Simulation summary

TaC (tantalum(IV) carbide) in F-43m, (110) face, thickness t = 3.4 Å / r2SCAN+SOC / mean density of states in a window of roughly ±0.2 eV centred on E_F: 1.019 states/eV per atom
corundum-type In2O3 in R-3c, (0001) surface, 9.7 Å film / HSE06@PBE / electron affinity: 4.91 eV; vs measured: In2O3 (Ia-3): electron affinity 4.3 eV
WTa in P2/m, (010) face, thickness t = 11.3 Å / EAM (force field) / surface energy per unit area: 2.26 J m-2
ordered Si0.5Sn0.5 in P6_3mc / PET-OMat-S (machine-learned potential) / mean atomic volume: 28.0 Å³ per atom